First-principles data

At the rMS-RPBEl level, orthorhombic SrCdCu4O6 (space group #25) shows a density of states within about 0.4 eV of the Fermi level of 0.291 states/eV per atom.